With r2SCAN+rVV10//rev-vdW-DF2, we obtain for MoO2(acac)2 adsorbed on Mo(110) precovered with 4.6 H per nm² (1.75 nm² cell, acac: acetylacetonate) (remark: the same calculation in rev-vdW-DF2 missed its lab check on clean surfaces; an adsorbed state may be short-lived) a chemisorption or physisorption energy (negative if bound) of -6.49 eV and an E_ads − E_ads(clean surface), positive if weaker of 0.18 eV.
Calculations on the gas-phase reaction InMe2(iBu) → InHMe2 + Me2C=CH2 with ωB97M(2)//PBE0-D3(BJ) (remark: not checked against measurements) yield a ΔH(298 K) of reaction of 87.4 kJ mol⁻¹.
Calculations on the reaction RhCp(CO)2* + O* → Rh(CO)2* + cyclo[CH(O)CHCHCHCH]* on Rh(111) with rev-vdW-DF2 (remark: this method puts whole depositions too far uphill) yield a reaction energy E_rxn, non-interacting separate adsorbates of 0.15 eV.
With LAK on r2SCAN geometries, we obtain for an O atom (bonded to 4 In; 3.60 Å from the defect) at interstitial H (charge -1; as a hydroxyl; nearest metals Zn at 2.6 Å, In at 2.7 Å, In at 2.8 Å, Zn at 2.9 Å and Zn at 2.9 Å) in amorphous In-Zn oxide (In:Zn = 1:3) (remark: such values missed their lab check; a learned potential made the glass; it may ionize in a larger cell; metals trap two of the electrons, and in HSE06 such forms are almost never as stable as charge +1; the sign means little, as η is near 1) a ¹⁷O quadrupole coupling constant (C_Q) of 2.80 MHz.